Calculated properties

Formula	Case	Functional	Remark	Thermodynamic charge-state transition energy (+2/0) measured from the valence band top of amorphous InGaZnO4 [eV]
near-interface oxygen vacancy in a-SiO2/a-InGaZnO4	depth in a-SiO2 = 5.6 Å, relative to interface 2	HISS	one site in one model; the same calculation in HSE06 missed its lab check	2.97